Calculated properties

Formula & Symmetry & Case & Method & Result \\
\hline
Br5 Cs3 Zn1 & I4/mcm & -1.5% (001) biaxial strain & DFT-PBEsol & energy relative to the unstrained cell 0.888 meV/atom; mean in-plane stress, positive in tension -0.227 GPa \\
arsenic (As) & - & nanosheet, +1% equibiaxial in-plane strain & DFT-PBEsol & energy relative to the unstrained cell 1.945 meV/atom; mean in-plane stress, positive in tension 0.784 N/m \\